Computed values

Formula & Space group & Method & Remark & Result \\
\hline
NaMnPdO4 & Imma & r2SCAN+U & - & net magnetic moment μ 0.00 μ_B/atom \\
Ag₅La₆Mg & #71 & DFT-r2SCAN & - & optical absorption per unit volume of a small spherical particle in water between 400 and 700 nm 26 μm²/μm³; optical absorption per unit volume of a small spherical particle in water between 700 and 1350 nm 6.8 μm²/μm³ \\
CoO₆PtRu & #163 & r2SCAN+U & - & 11 component of the elastic stiffness tensor in Voigt notation 270 GPa; 12 component of the elastic stiffness tensor in Voigt notation 118 GPa; 13 component of the elastic stiffness tensor in Voigt notation 100 GPa; 33 component of the elastic stiffness tensor in Voigt notation 169 GPa; 44 component of the elastic stiffness tensor in Voigt notation 72.1 GPa; 15 component of the elastic stiffness tensor in Voigt notation -28.2 GPa \\
RaCe2CoS5 & I4/mcm & r2SCAN shifted to the HSE06 gap & - & calculated offset of the absorption onset above the band gap 0.00 eV; photon energy at which the direct absorption coefficient reaches 10 μm⁻¹ 2.44 eV; 589 nm absorption coefficient due to k-conserving transitions 0.00 per μm; theoretical maximum power conversion efficiency of a 0.5 μm thick solar cell from direct absorption 14.5 % \\
AlBi₃Pd₁₂ & #123 & DFT-r2SCAN & - & atomic volume 16.5 A^3/atom \\
Ag₂AlSr & #62 & DFT-r2SCAN & - & optical reflectivity R at 450 nm 65 %; optical reflectivity R at 550 nm 65 %; optical reflectivity R at 633 nm 62 %; optical reflectivity R at 650 nm 62 % \\
niobium(II) sulfide & #62 & DFT-HSE06 & - & calculated band gap E_g 0.00 eV \\
Mn5Al & C2/m & DFT-r2SCAN & - & average net Bader charge per Mn atom -0.07 e; average net Bader charge per Al atom 0.36 e \\
AlNi₄Y₄ & #12 & DFT-r2SCAN & - & unscreened plasma energy of the conduction electrons 3.27 eV; unscreened plasma energy (minimum over polarisation directions) 2.51 eV; ħω of the lowest plasmon 13.55 eV; plasmonic figure of merit −ε′/ε″ at 633 nm 0.19; solar absorptance of an opaque sample 38 %; T_vis of a 10 nm film 26 % \\
Ta7Mo5 & Cmmm & DFT-r2SCAN & - & calculated energy gap including spin-orbit interaction 0.00 eV \\
FeTaZr & #74 & DFT-r2SCAN & - & D(E_F) 0.58 per eV per atom \\
AuFO₂Sr₂ & #166 & r2SCAN shifted to the HSE06 gap & - & long-wavelength refractive index 1.89; electronic dielectric constant 3.58; index of refraction at 589 nm 1.95; birefringence Δn at long wavelengths 0.004; birefringence at 589 nm 0.004; Abbe number 21 \\
Cr₄MoZr & #216 & DFT-r2SCAN & With all its spins parallel, the crystal lies 2.7 meV per spin above this order in r2SCAN, which is far less than in the model. So its spins don't follow the model, and none of these values can be relied on & asymptotic Curie temperature -752 K \\
La₅Tl₃ & #140 & DFT-r2SCAN & - & total spin mag. moment incl. SO coupling 0.16 μB per formula unit \\
Nd3TiSb5 & P63/mcm & r2SCAN+rVV10 & - & reflectance dip wavelength 520 nm; R_min at the reflectivity dip 47 % \\
Al₃Ba₂Ga₄In & #115 & DFT-r2SCAN & - & optical reflectivity R at 450 nm 64 %; optical reflectivity R at 550 nm 60 %; optical reflectivity R at 633 nm 58 %; optical reflectivity R at 650 nm 57 % \\
C₇H₉NO₆S & #2 & r2SCAN+rVV10 & - & VB1–VB2 splitting 0.05 eV \\
Cu₃Ge₅K₂O₁₄ & #2 & DFT-r2SCAN & - & modulus of elasticity in shear 33.5 GPa; tensile modulus 84.8 GPa; Poisson ratio 0.26; ρ 4.36 g/cc; B 54.3 GPa; universal anisotropy index A^U 1.5 \\
Cr₂MnNa₃Se₆ & #12 & DFT-r2SCAN & - & Mn local moment 3.97 μ_B; Cr local moment 2.97 μ_B \\
Al₂Cu₃Ni₃ & #47 & DFT-r2SCAN & - & hyperbolic window width 0.00 eV; mean ε2 over 800–2500 nm (interband only, no Drude term) 51 \\
WTe2 & Pmn21 & r2SCAN+rVV10 & - & 5d orbital population per W atom (occupied states) 5.1; W 5d-band center vs. E_F (occupied states) -2.77 eV; 5s orbital population per Te atom (occupied states) 1.8; Te 5s-band center vs. E_F (occupied states) -11.51 eV; 5p orbital population per Te atom (occupied states) 4.1; Te 5p-band center vs. E_F (occupied states) -3.29 eV \\
Bi2CuPdO6 & P21/c & DFT-HSE06 & - & calculated band gap E_g 1.79 eV \\
AsBa₂CdP & #36 & r2SCAN+rVV10 shifted to the HSE06 gap & - & calculated offset of the absorption onset above the band gap 0.20 eV; photon energy at which the direct absorption coefficient reaches 10 μm⁻¹ 2.28 eV; 589 nm absorption coefficient due to k-conserving transitions 7.1 per μm; theoretical maximum power conversion efficiency of a 0.5 μm thick solar cell from direct absorption 27.3 % \\
CoLi₂O₄Rb₂ & #2 & r2SCAN+U & - & d_NN(Co–O) 1.76 Å; d_NN(Li–O) 1.88 Å; d_NN(Rb–O) 2.79 Å \\